DFT results

Q: What does DFT-r2SCAN give for Ti2MnIr (space group P4/mmm)?
A: The resistivity–mean free path product along the worst axis is 25.0 ×10⁻¹⁶ Ω m².

Q: What does DFT-r2SCAN give for V3C2 (space group P2_1/m)?
A: The ε_2 at 3 eV excluding the intraband (Drude) term is 13 and the ε_2 at 5 eV excluding the intraband (Drude) term is 11.

Q: What does DFT-r2SCAN give for NbIrB3 (space group Cmcm)?
A: The cell volume per atom is 9.6 Å³/atom.

Q: What does r2SCAN+rVV10 give for SrLu2Se4 (space group Pnma)?
A: The Lu 5d orbital occupancy per atom is 1.9, the Lu 4f orbital occupancy per atom is 14, the Lu 4f-band center vs. VBM (occupied states) is -4.40 eV, the Se 4p orbital occupancy per atom is 4.9 and the Se 4p-band center vs. VBM (occupied states) is -2.15 eV.

Q: What does DFT-r2SCAN give for YPd5Sn2 (space group Immm)?
A: The CIE L* is 77, the CIELAB a* is 1, the color parameter b* is 5 and the colour coordinate C* (CIELAB) is 5.

Q: What does DFT-r2SCAN give for Pr(HCO2)3 (space group R3m)?
A: The EFG tensor eigenvalue V_zz for H is 2.40 ×10²¹ V/m², the electric field gradient asymmetry η at the hydrogen nucleus is 0.06, the size of the H NMR quadrupolar coupling C_Q is 0.166 MHz, the highest NQR transition frequency for H is 0.127 MHz, the EFG tensor eigenvalue V_zz for C is 4.46 ×10²¹ V/m² and the electric field gradient asymmetry η at the carbon nucleus is 0.60.

Task: estimate the r2SCAN+SOC result for C12H18MoN6O3 (space group R-3).
Answer: valence-band spin splitting 0.00 meV, valence-band linear Rashba/Dresselhaus spin-splitting coefficient 0.00 eV Å, spin splitting of the conduction band 0.00 meV and coefficient α of the linear-in-k spin splitting in the conduction band 0.00 eV Å

Q: What does DFT-r2SCAN give for Zr3Ti3Ge2P (space group P-62m)?
A: The G is 93.9 GPa, the modulus of elasticity is 232 GPa, the Poisson's ratio is 0.24, the ρ is 6.25 g/cm³, the hydrostatic bulk modulus is 146 GPa and the universal anisotropy is 0.21.